Simulation summary

tetragonal PtPdGeSi [No. 99]
functional: DFT-PBEsol
density of states within about 0.2 eV of the Fermi level: 0.175 states/eV per atom
mean Fermi velocity: 8.010 10⁵ m/s
shear modulus (Hill average): 61.68 GPa
Young's modulus (Hill average): 164.9 GPa
elastic constant C11: 189.5 GPa
elastic constant C12: 151.6 GPa

rhombohedral Ni7Co [No. 166], lattice fixed to that of Mn7Co
functional: hybrid DFT (HSE06)
remark: doubtful: the cell isn't fully relaxed
density of states within about 0.2 eV of the Fermi level: 0.544 states/eV per atom
spin polarisation near the Fermi level: -46.38 %
largest spin moment on one atom: 2.148 μB

rhombohedral YCuO3 [No. 167]
functional: OFR2
density of states within about 0.2 eV of the Fermi level: 0.240 states/eV per atom

Sc5SeS4 [Immm], -1.5% uniaxial strain along [100], other dimensions held
functional: DFT-PBEsol
density of states within about 0.2 eV of the Fermi level: 0.520 states/eV per atom
energy relative to the unstrained cell: 2.189 meV/atom
uniaxial stress, positive in tension: -2.715 GPa

trigonal Ga2AlN2As [No. 156]
functional: DFT-PBEsol
density of states within about 0.2 eV of the Fermi level: 0.154 states/eV per atom

cubic BaNbS3 [No. 221], +0.5% equibiaxial strain in (001)
functional: HSE12s
density of states within about 0.2 eV of the Fermi level: 0.233 states/eV per atom
energy relative to the unstrained cell: 0.730 meV/atom
mean in-plane stress, positive in tension: 1.007 GPa

orthorhombic Nb5Sn [No. 65]
functional: r2SCAN+SOC
density of states within about 0.2 eV of the Fermi level: 0.800 states/eV per atom

trigonal Sr6Pt2Au [No. 162]
functional: LDA (VWN)
density of states within about 0.2 eV of the Fermi level: 0.507 states/eV per atom

rhombohedral Sc2NiAl3 [No. 166]
functional: DFT-PBEsol
density of states within about 0.2 eV of the Fermi level: 0.769 states/eV per atom
shear modulus (Hill average): 71.83 GPa
Young's modulus (Hill average): 175.9 GPa
elastic constant C11: 203.1 GPa
elastic constant C12: 58.85 GPa
elastic constant C13: 54.68 GPa

tetragonal Zr4PtCu [No. 97], ε_biax = +2% in the (100) plane, all other strains zero
functional: WC
density of states within about 0.2 eV of the Fermi level: 1.196 states/eV per atom

Sc4RuCo [I422], at 6 GPa
functional: r2SCAN+SOC
density of states within about 0.2 eV of the Fermi level: 0.899 states/eV per atom

monoclinic Sr2AuZn [No. 11], -0.75% equibiaxial strain in (001)
functional: DFT (r2SCAN)
density of states within about 0.2 eV of the Fermi level: 0.687 states/eV per atom
energy relative to the unstrained cell: 0.446 meV/atom
mean in-plane stress, positive in tension: -0.330 GPa

tetragonal Cd4SSe2Te [No. 123]
functional: DFT (LDA)
density of states within about 0.2 eV of the Fermi level: 0.272 states/eV per atom

monoclinic Pt2Ni2Ge3Si [No. 6]
functional: DFT (r2SCAN)
density of states within about 0.2 eV of the Fermi level: 0.339 states/eV per atom

orthorhombic Mg5Zn [No. 38]
functional: WC
density of states within about 0.2 eV of the Fermi level: 0.347 states/eV per atom

monoclinic CrGa [No. 4]
functional: TM
density of states within about 0.2 eV of the Fermi level: 0.552 states/eV per atom
largest spin moment on one atom: 2.849 μB

tetragonal ordered YIn0.5Ga0.5 [No. 123]
functional: DFT (r2SCAN)
remark: doubtful
density of states within about 0.2 eV of the Fermi level: 0.467 states/eV per atom
mean Fermi velocity: 4.442 10⁵ m/s

LaCoH5 [Immm], at 6 GPa
functional: DFT (r2SCAN)
density of states within about 0.2 eV of the Fermi level: 0.098 states/eV per atom

PdTa2Se6 [C2/m]
functional: rev-vdW-DF2
density of states within about 0.2 eV of the Fermi level: 0.507 states/eV per atom

monoclinic Ru7Ga3 [No. 12]
functional: rMS-RPBEl
density of states within about 0.2 eV of the Fermi level: 0.749 states/eV per atom

monoclinic NiGe2 [No. 12]
functional: DFT (r2SCAN)
density of states within about 0.2 eV of the Fermi level: 0.312 states/eV per atom

monoclinic TiRh2Al5 [No. 8]
functional: DFT-PBEsol
density of states within about 0.2 eV of the Fermi level: 0.523 states/eV per atom

hexagonal Ti3Co3Ge2Si [No. 189]
functional: SCAN
density of states within about 0.2 eV of the Fermi level: 0.605 states/eV per atom
spin polarisation near the Fermi level: 13.30 %
largest spin moment on one atom: 0.499 μB

cubic ordered PuSe0.25S0.75 [No. 221], +2.4% equibiaxial strain in (001)
functional: DFT (r2SCAN)
density of states within about 0.2 eV of the Fermi level: 2.008 states/eV per atom
spin polarisation near the Fermi level: 88.00 %
largest spin moment on one atom: 5.513 μB
energy relative to the unstrained cell: -31.09 meV/atom
mean in-plane stress, positive in tension: 3.698 GPa

epsilon-Fe3C, ε_biax = -2.25% in the (0001) plane, all other strains zero
functional: MS0
density of states within about 0.2 eV of the Fermi level: 0.575 states/eV per atom
spin polarisation near the Fermi level: -20.95 %
largest spin moment on one atom: 2.103 μB

PdCuSn6 [P-1]
functional: hybrid DFT (HSE06)
density of states within about 0.2 eV of the Fermi level: 0.341 states/eV per atom

monoclinic Sb4AlN3As2 [No. 8]
functional: r2SCAN+SOC
density of states within about 0.2 eV of the Fermi level: 0.122 states/eV per atom

cubic ordered FeSi0.25Ge0.75 [No. 229]
functional: MS2
remark: doubtful
density of states within about 0.2 eV of the Fermi level: 0.156 states/eV per atom

Ge3SSe3Te2 [P3m1], -3.6% biaxial strain in the (0001) plane
functional: optB88-vdW
density of states within about 0.2 eV of the Fermi level: 0.481 states/eV per atom

hexagonal Hf6CrSn2 [No. 189], +3.6% equibiaxial strain in (10-10)
functional: DFT (LDA)
density of states within about 0.2 eV of the Fermi level: 0.803 states/eV per atom
energy relative to the unstrained cell: 21.34 meV/atom
mean in-plane stress, positive in tension: 5.165 GPa

tetragonal CuSe [No. 87]
functional: SCAN
density of states within about 0.2 eV of the Fermi level: 0.349 states/eV per atom

rhombohedral PtIr2Ge4 [No. 166]
functional: hybrid DFT (HSE06)
density of states within about 0.2 eV of the Fermi level: 0.292 states/eV per atom